[r²SCAN + SOC] CaGe2HfO7 (C2, no. 5), holes: Seebeck coefficient at 900 K (doping 1e+18 per cm³) = 821 μV/K, Seebeck coefficient at 900 K (doping 1e+19 per cm³) = 623 μV/K, Seebeck coefficient at 900 K (doping 1e+20 per cm³) = 425 μV/K, Seebeck coefficient at 900 K (doping 1e+21 per cm³) = 229 μV/K
[HSE06 + SOC] ScAlF6 (Fm-3m), electrons (remark: The electrons are so heavy that they may hop rather than move in bands, which the calculation assumes): Seebeck coefficient at 900 K (doping 1e+18 per cm³) = -923 μV/K, Seebeck coefficient at 900 K (doping 1e+19 per cm³) = -724 μV/K, Seebeck coefficient at 900 K (doping 1e+20 per cm³) = -526 μV/K, Seebeck coefficient at 900 K (doping 1e+21 per cm³) = -326 μV/K
[HSE06 + SOC] As2Ba2Ca2O (I4/mmm, no. 139), electrons: Seebeck coefficient at 900 K (doping 1e+18 per cm³) = -497 μV/K, Seebeck coefficient at 900 K (doping 1e+19 per cm³) = -308 μV/K, Seebeck coefficient at 900 K (doping 1e+20 per cm³) = -137 μV/K
[r²SCAN + SOC] C (R-3m, no. 166), electrons (remark: The undoped crystal's own electrons and holes change the coefficient by 10 μV/K or more up to 10²⁰ per cm³ at 300 K, up to 10²⁰ at 600 K and up to 10²⁰ at 900 K, and the second set's often at heavier doping and lower temperature too. Those values hang on the overlap, and on giving electrons and holes the same relaxation time. r2SCAN can close a real gap. HSE06 gives these bands no gap): Seebeck coefficient at 900 K (doping 1e+18 per cm³) = -3 μV/K, Seebeck coefficient at 900 K (doping 1e+19 per cm³) = -7 μV/K, Seebeck coefficient at 900 K (doping 1e+20 per cm³) = -42 μV/K
[r²SCAN + SOC] Ca2O10Si2SnTi (P-1, no. 2), electrons (remark: The electrons are so heavy that they may hop rather than move in bands, which the calculation assumes): Seebeck coefficient at 900 K (doping 1e+18 per cm³) = -787 μV/K, Seebeck coefficient at 900 K (doping 1e+19 per cm³) = -589 μV/K, Seebeck coefficient at 900 K (doping 1e+20 per cm³) = -390 μV/K, Seebeck coefficient at 900 K (doping 1e+21 per cm³) = -184 μV/K
[HSE06 + SOC] IO6RbSn (P6322, no. 182), electrons: Seebeck coefficient at 900 K (doping 1e+18 per cm³) = -570 μV/K, Seebeck coefficient at 900 K (doping 1e+19 per cm³) = -373 μV/K, Seebeck coefficient at 900 K (doping 1e+20 per cm³) = -187 μV/K, Seebeck coefficient at 900 K (doping 1e+21 per cm³) = -59 μV/K
[HSE06 + SOC] Sr2GaGeN (P21/m), electrons: Seebeck coefficient at 900 K (doping 1e+18 per cm³) = 133 μV/K, Seebeck coefficient at 900 K (doping 1e+19 per cm³) = -172 μV/K, Seebeck coefficient at 900 K (doping 1e+20 per cm³) = -264 μV/K, Seebeck coefficient at 900 K (doping 1e+21 per cm³) = -97 μV/K
[r²SCAN + SOC] Ca2GaGeP (P21/m, no. 11), electrons (remark: The undoped crystal's own electrons and holes change the coefficient by 10 μV/K or more up to 10¹⁹ per cm³ at 300 K, up to 10²⁰ at 600 K and up to 10²⁰ at 900 K, and the second set's often at heavier doping and lower temperature too. Those values, of which some even have their sign reversed, hang on the gap, and on giving electrons and holes the same relaxation time. r2SCAN usually makes a gap too narrow. HSE06 gives these bands a gap of 0.34 eV): Seebeck coefficient at 900 K (doping 1e+18 per cm³) = 35 μV/K, Seebeck coefficient at 900 K (doping 1e+19 per cm³) = 23 μV/K, Seebeck coefficient at 900 K (doping 1e+20 per cm³) = -93 μV/K, Seebeck coefficient at 900 K (doping 1e+21 per cm³) = -115 μV/K